DFT results

[PBEsol+SOC] trigonal Mn8SeTe7 (P3m1, no. 156) (remark: not the ground state): average DOS within approximately ±0.4 eV of the Fermi level = 0.776 states/eV per atom, maximum atom-resolved spin moment = 4.393 μ_B, maximum on-site orbital magnetic moment (absolute value) = 0.024 μ_B
[r2SCAN+D3(BJ)-ATM] orthorhombic PdPt5Ag2 (Immm, no. 71): average DOS within approximately ±0.4 eV of the Fermi level = 0.862 states/eV per atom, energy relative to the composition-weighted average of Pd3Ag and Pt3Ag in their Cmmm forms = 5.062 meV atom⁻¹
[HSE06] orthorhombic MgLaZn2In (F222, no. 22): average DOS within approximately ±0.4 eV of the Fermi level = 0.474 states/eV per atom
[SCAN] orthorhombic Pt2GeSi (Pmn2_1, no. 31), cell parameters taken from Ni2GeSi: average DOS within approximately ±0.4 eV of the Fermi level = 0.189 states/eV per atom
[LDA] Hf3Pd3CuAu2In3 (Imm2): average DOS within approximately ±0.4 eV of the Fermi level = 0.417 states/eV per atom
[HSE12+SOC] monoclinic Hf4ZrTiN4 (P2/m, no. 10): average DOS within approximately ±0.4 eV of the Fermi level = 0.243 states/eV per atom, energy relative to the composition-weighted average of Hf2ZrN2 and Hf2TiN2 in their R-3m forms = 12.90 meV atom⁻¹
[r2SCAN+rVV10] monoclinic Ni4CuAgAl6 (C2/m, no. 12), cell parameters taken from Ti4CuAgAl6: average DOS within approximately ±0.4 eV of the Fermi level = 0.437 states/eV per atom
[r2SCAN] tetragonal Ti6Co4CuAg (I4/mmm, no. 139): average DOS within approximately ±0.4 eV of the Fermi level = 0.812 states/eV per atom, spin polarization near the Fermi level = 41.91 %, max. Γ phonon freq. (computed cell) = 297.3 cm⁻¹, maximum atom-resolved spin moment = 1.367 μ_B, energy relative to the composition-weighted average of Ti3Co2Cu and Ti3Co2Ag in their P4/mmm forms = 27.07 meV atom⁻¹
[HSEsol] tetragonal BaAgO2 (P4/mmm, no. 123): average DOS within approximately ±0.4 eV of the Fermi level = 0.129 states/eV per atom
[HSE06] orthorhombic Cr3ReFe2Al2 (Fmmm, no. 69): average DOS within approximately ±0.4 eV of the Fermi level = 0.427 states/eV per atom, Voigt–Reuss–Hill shear modulus = 156.1 GPa, isotropic Young's modulus in the Voigt–Reuss–Hill (VRH) scheme = 388.5 GPa, max. Γ phonon freq. (computed cell) = 462.9 cm⁻¹, ν (Hill average) = 0.244, v_L (polycrystal) = 7.191 km s⁻¹
[HISS] tetragonal Co4Ni2Al3In3 (I4/mmm, no. 139): average DOS within approximately ±0.4 eV of the Fermi level = 0.233 states/eV per atom, spin polarization near the Fermi level = -27.92 %, maximum atom-resolved spin moment = 1.872 μ_B
[LDA] monoclinic TiNbCo10 (C2/m, no. 12): average DOS within approximately ±0.4 eV of the Fermi level = 1.264 states/eV per atom, spin polarization near the Fermi level = -30.49 %, maximum atom-resolved spin moment = 1.232 μ_B
[r2SCAN+SOC] monoclinic CuPb2As3 (Cc, no. 9), -1.5% equibiaxial strain in (010): average DOS within approximately ±0.4 eV of the Fermi level = 0.209 states/eV per atom
[r2SCAN] SrInBi2 (C2/m): average DOS within approximately ±0.4 eV of the Fermi level = 0.435 states/eV per atom
[r2SCAN] tetragonal Y6Cd2AlIn3 (I4mm, no. 107): average DOS within approximately ±0.4 eV of the Fermi level = 0.580 states/eV per atom
[BLYP] hexagonal YGa2 (P6_3/mmc, no. 194), cell parameters taken from CaGa2: average DOS within approximately ±0.4 eV of the Fermi level = 0.582 states/eV per atom
[TM] tetragonal NiAl5 (I4/mcm, no. 140): average DOS within approximately ±0.4 eV of the Fermi level = 0.290 states/eV per atom
[PBEsol] monoclinic CaIn2SiGe (C2/m, no. 12): average DOS within approximately ±0.4 eV of the Fermi level = 0.176 states/eV per atom, Voigt–Reuss–Hill shear modulus = 27.82 GPa, isotropic Young's modulus in the Voigt–Reuss–Hill (VRH) scheme = 70.74 GPa, max. Γ phonon freq. (computed cell) = 286.3 cm⁻¹, energy relative to the composition-weighted average of CaIn2Ge2 and CaIn2Si2 in their P-3m1 forms = 0.703 meV atom⁻¹, ν (Hill average) = 0.272
[PBEsol] orthorhombic CaCdCu4O6 (Pmm2, no. 25), -3% equibiaxial strain in (100): average DOS within approximately ±0.4 eV of the Fermi level = 0.288 states/eV per atom, E_strained − E_unstrained = 7.131 meV atom⁻¹, average in-plane stress (σ_xx + σ_yy)/2 (tensile > 0) = -3.292 GPa
[r2SCAN+SOC] orthorhombic Ta6CN5 (Amm2, no. 38): average DOS within approximately ±0.4 eV of the Fermi level = 0.126 states/eV per atom
[r2SCAN+rVV10] tetragonal CoNi3Ga4Ge4 (I-42m, no. 121), uniaxial ε_[110] = -3.6%, ε_⊥ = 0: average DOS within approximately ±0.4 eV of the Fermi level = 0.431 states/eV per atom, E_strained − E_unstrained = 12.98 meV atom⁻¹, uniaxial stress (tension positive) = -8.270 GPa
[HSEsol] tetragonal Mg3CdZr4Zn4 (I4mm, no. 107): average DOS within approximately ±0.4 eV of the Fermi level = 0.443 states/eV per atom, energy relative to the composition-weighted average of MgZrZn and CdZrZn in their P4/nmm forms = -15.38 meV atom⁻¹
[r2SCAN] tetragonal HfGeSe4 (I4_1/a, no. 88), under uniaxial strain of +1.2% in the [100] direction: average DOS within approximately ±0.4 eV of the Fermi level = 0.239 states/eV per atom, E_strained − E_unstrained = 1.074 meV atom⁻¹, uniaxial stress (tension positive) = 1.226 GPa
[PBEsol+SOC] Sc2Ru3Ir (R-3m): average DOS within approximately ±0.4 eV of the Fermi level = 0.996 states/eV per atom
[HSE06] orthorhombic YAg2GaSi (Cmcm, no. 63): average DOS within approximately ±0.4 eV of the Fermi level = 0.283 states/eV per atom, energy relative to the composition-weighted average of YAg2Si2 and YAg2Ga2 in their I4/mmm forms = -4.487 meV atom⁻¹
[AM05+U] monoclinic Ti2O3 (C2/m, no. 12) (remark: doubtful: the cells may be in different spin or electronic states, so their differences needn't come from the stated change): average DOS within approximately ±0.4 eV of the Fermi level = 0.442 states/eV per atom
[OFR2] trigonal Cu2Al3 (P-3m1, no. 164): average DOS within approximately ±0.4 eV of the Fermi level = 0.241 states/eV per atom
[HSE06] monoclinic TaNb3BC3 (Cm, no. 8): average DOS within approximately ±0.4 eV of the Fermi level = 0.259 states/eV per atom, max. Γ phonon freq. (computed cell) = 671.2 cm⁻¹
[HSEsol] tetragonal PtRhCuAl3 (I4/mmm, no. 139): average DOS within approximately ±0.4 eV of the Fermi level = 0.300 states/eV per atom, max. Γ phonon freq. (computed cell) = 347.4 cm⁻¹
[r2SCAN] Ta2TiCo9 (P-3m1): average DOS within approximately ±0.4 eV of the Fermi level = 0.897 states/eV per atom, max. Γ phonon freq. (computed cell) = 301.7 cm⁻¹, energy relative to the composition-weighted average of TiCo3 and TaCo3 in their Pm-3m forms = 29.70 meV atom⁻¹
[r2SCAN+SOC] cubic CaYIr4 (F-43m, no. 216): average DOS within approximately ±0.4 eV of the Fermi level = 0.780 states/eV per atom
[r2SCAN+SOC] TiVMoTe6 (Cm): average DOS within approximately ±0.4 eV of the Fermi level = 0.530 states/eV per atom